DFT results

According to transition-state theory on r2SCAN+rVV10, one adsorbed Cr atom on the bare (10-10) surface of AlN (remark: this method missed its lab check on barriers; assumes that the spin changes freely along the path) has a per-path rate constant for hopping in the direction with the second-lowest barrier at 25 °C of 0.00016 s⁻¹, a per-path rate constant for hopping in the direction with the second-lowest barrier at 100 °C of 0.37 s⁻¹, a per-path rate constant for hopping in the direction with the second-lowest barrier at 250 °C of 2600 s⁻¹ and a per-path rate constant for hopping in the direction with the second-lowest barrier at 400 °C of 350000 s⁻¹.
According to transition-state theory on r2SCAN+rVV10, one adsorbed S atom on an Mo(211) substrate (remark: this method missed its lab check on barriers; the slab's magnetism may be an artefact; the prefactor is assumed, and may be tenfold off) has a per-path rate constant for hopping in the direction with the second-lowest barrier at 25 °C of 2.8e+06 s⁻¹, a per-path rate constant for hopping in the direction with the second-lowest barrier at 100 °C of 6.7e+07 s⁻¹, a per-path rate constant for hopping in the direction with the second-lowest barrier at 250 °C of 2.7e+09 s⁻¹ and a per-path rate constant for hopping in the direction with the second-lowest barrier at 400 °C of 2.2e+10 s⁻¹.